Compound & Space group & System & Theory & Remark & Magnetic moment per atom [Bohr magnetons per atom] \\
\hline
Fe5Al3 & Cmmm & -1.5% uniaxial strain along [001] & PBEsol+SOC & - & 0.42 \\
KReBr6 & R-3 & -3% biaxial strain in the (0001) plane & OFR2 & - & 0.25 \\
InSnCrF6 & P3 & - & rVV10 & - & 0.33 \\
Ta5WCo6 & Immm & on the lattice of Ta5WMo6 & HSEsol & - & 1.00 \\
MnMoAs2 & Pmn21 & spins up-up-down-down & HSE06 & - & 0.00 \\
RuCoPbO6 & P312 & - & HSE06 & - & 0.14 \\
Rb3CrTe4 & I-43m & -0.5% biaxial strain in the (001) plane & PBEsol & - & 0.12 \\
BaLaMn2S5 & P4/mmm & +0.75% biaxial strain in the (001) plane & OFR2 & - & 0.99 \\
CoPd5 & P-62m & spins parallel & TM & - & 0.66 \\
Mn2Fe2PtNi3 & I4mm & - & r2SCAN & doubtful: it relaxed to a cell whose proportions differ from the given one's by over 8% & 2.02 \\
TiCo6Pt5 & Cmmm & - & r2SCAN & doubtful & 0.97 \\
NbCu7 & Fm-3m & - & r2SCAN & - & 0.23 \\
Co2NiCu & P21/m & - & vdW-DF-cx & - & 0.90 \\
NaLi4CrO4 & Pmmn & - & r2SCAN & - & 0.30 \\
O & P41212 & at 2 GPa & LC-ωPBE & - & 1.00 \\
TiCo3Al2 & P4/mmm & - & r2SCAN & - & 0.22 \\